| Formula | Symmetry | System | Functional | Remark | Result |
|---|---|---|---|---|---|
| tetragonal Al2CO | No. 122 | - | vdW-DF | - | computed widest band gap in the vicinity of the Fermi level 2.091 eV; computed HOMO-LUMO energy gap ΔEHL 2.091 eV |
| triclinic AuSbS2 | No. 2 | - | HSE12s | - | computed widest band gap in the vicinity of the Fermi level 1.263 eV; computed HOMO-LUMO energy gap ΔEHL 1.263 eV |
| trigonal Na2CdSTe | No. 156 | Zn_Cd defect, substitution level 1/9 | HSE | - | computed widest band gap in the vicinity of the Fermi level 2.203 eV; computed HOMO-LUMO energy gap ΔEHL 2.203 eV |
| tetragonal Sn6SiO8 | No. 119 | Te_Sn defect, substitution level 1/12 | r²SCAN | - | computed widest band gap in the vicinity of the Fermi level 0.836 eV; computed HOMO-LUMO energy gap ΔEHL 0.836 eV |
| triclinic In2AlAs3 | No. 1 | - | r2SCANh | - | computed widest band gap in the vicinity of the Fermi level 1.248 eV; computed HOMO-LUMO energy gap ΔEHL 1.248 eV |
| tetragonal Mg2CdZnO4 | No. 123 | neutral V_Zn defect, 32-atom supercell | DFT-LDA | doubtful: the moment doesn't fit the electron count, so bands are partly filled on this k-mesh | computed widest band gap in the vicinity of the Fermi level 1.472 eV; computed HOMO-LUMO energy gap ΔEHL 0.000 eV |
| Hg3Zn3SeTe5 | Pm | - | HSE | - | computed widest band gap in the vicinity of the Fermi level 0.674 eV; computed HOMO-LUMO energy gap ΔEHL 0.674 eV |
| La2Y2Lu2O9 | P-3m1 | Hf substituting for Y, 1 in 6 | DD-RSH-CAM | - | computed widest band gap in the vicinity of the Fermi level 4.196 eV; computed HOMO-LUMO energy gap ΔEHL 1.927 eV; total magnetization of the cell 1 Bohr magnetons; maximum local spin moment 0.047 Bohr magnetons |
| rhombohedral Ti3Si5C8 | No. 160 | - | GGA-PBEsol | - | computed widest band gap in the vicinity of the Fermi level 0.861 eV; computed HOMO-LUMO energy gap ΔEHL 0.861 eV |
| Pb3Sn3S4Se2 | P-1 | neutral S-on-Pb antisite (site 2 of 2), 36-atom cell | HSE | - | computed widest band gap in the vicinity of the Fermi level 0.655 eV; computed HOMO-LUMO energy gap ΔEHL 0.655 eV |
| rhombohedral BaMnS2O8 | No. 148 | neutral V_O defect (3-fold site), 36-atom supercell | GGA-PBEsol | - | computed widest band gap in the vicinity of the Fermi level 2.156 eV; computed HOMO-LUMO energy gap ΔEHL 2.156 eV |
| InGeTe | R-3m | Al substituting for In, 1 in 8 | HSE06+D3(BJ) | - | computed widest band gap in the vicinity of the Fermi level 0.347 eV; computed HOMO-LUMO energy gap ΔEHL 0.347 eV |